InGaZnO$_{4}$ (amorphous, quench rate = 270 K/ps), O atom (bonded to 2 Ga and 1 Zn; 2.80 Å from the defect) at an O vacancy (charge +2; the missing O was bonded to 1 Ga and 2 Zn; nearest metals Zn at 2.2 Å, Zn at 2.4 Å, Ga at 2.5 Å, Ga at 2.7 Å and Ga at 2.7 Å) / r2SCAN meta-GGA (remark: not checked against measurements; a learned potential made the glass; includes a lasting rearrangement of the glass; without the cell's charged background, about 0.2 eV higher per unit of positive charge; with the core hole its sign may differ) / initial-state O 1s binding-energy shift (relative to its element's mean in the defect-free film) 0.40 eV / initial-state O 1s binding-energy shift (relative to the same atom without the defect) 0.69 eV